DFT results

formula & symmetry & functional & average net Bader charge per La atom [e] & average net Bader charge per Ga atom [e] & average net Bader charge per O atom [e] \\
\hline
orthorhombic Ga$_4$La$_2$O$_9$ & Pbam & r2SCAN & 2.18 & 1.97 & -1.36 \\